clean (-111)-oriented monoclinic HfO2 surface, surface Hf atom (bonded to 6 O, and to Cl of the adsorbate; 1.2 Å below the adsorbate-free surface's top heavy atom; one of 2 alike) beside the adsorbed product of the step HfCl3* → HfCl2* + Cl* (earlier: HfCl4 dissociates at its bond to Cl), adsorbed at an areal density of 0.76/nm² / HSE06 ΔSCF on r2SCAN+rVV10 geometries (remark: its lab check passed, but had no case like this; its calibration, in a metal, may not carry over; the product may have lower forms; less sure for a transition metal in a compound) / Hf 4f7/2 XPS binding energy referred to the vacuum level of the surface before adsorption and calibrated to a single measured peak 21.72 eV
α-cristobalite SiO2(101) slab with single (Q3) silanols at a coverage of 4.9 nm⁻², Hf atom (in C7H20HfN3; bonded to 3 N, and to 2 O of the surface) of the adsorbed product of the step O-Hf(NEtMe)3* + MeNH2 → O-Hf(NHMe)(NEtMe)2* + HNEtMe (earlier: Hf(NEtMe)4 binds at O-H and loses NEtMe as HNEtMe), adsorbed at an areal density of 0.61/nm² / HSE06 ΔSCF on r2SCAN+rVV10 geometries (remark: its lab check passed, but had no case like this; its calibration, in a metal, may not carry over; the product may have lower forms; less sure for a transition metal in a compound) / Hf 4f7/2 XPS binding energy referred to the vacuum level of the surface before adsorption and calibrated to a single measured peak 20.99 eV